Simulation summary

## diamond cubic Si(001) surface (space group Fd$\bar{3}$m), 4.1-Å-thick slab passivated with hydrogen
GGA-PBE results
surface energy γ relative to the bulk crystal and gas-phase H$_2$: 0.463 J/m2

## hexagonal-diamond Ge(0001) surface (space group P6$_3$/mmc), 9.9-Å-thick slab passivated with hydrogen
GGA-PBEsol results
surface energy γ relative to the bulk crystal and gas-phase H$_2$: 0.306 J/m2

## wurtzite SiC(11$\bar{2}$0) surface, 12.3-Å-thick slab passivated with hydrogen
PET-OMAD-S (machine-learned potential) results
surface energy γ relative to the bulk crystal and gas-phase H$_2$: -0.024 J/m2

## wurtzite SiGe(11$\bar{2}$0) surface, 11.9-Å-thick slab passivated with hydrogen
GGA-PBE results
surface energy γ relative to the bulk crystal and gas-phase H$_2$: 0.246 J/m2

## SiSn(11$\bar{2}$0) surface (space group P6$_3$mc), 6.3-Å-thick slab passivated with hydrogen
PET-OMAD-S (machine-learned potential) results
surface energy γ relative to the bulk crystal and gas-phase H$_2$: 0.300 J/m2

## SnGe (space group P63mc), (10-10) surface, 7.4 Å film, hydrogen-capped
GGA-PBE results
remark: doubtful: it includes the strain energy of another functional's geometry
surface energy γ relative to the bulk crystal and gas-phase H$_2$: 0.387 J/m2